{"formula": "monoclinic Ca₂Li₈As₃P", "sg": "Pm", "xc": "DFT-PBEsol", "average nearest-neighbor distance around P (CN = 10) [Å]": 2.754, "average nearest-neighbor distance around As (CN = 10) [Å]": 2.785}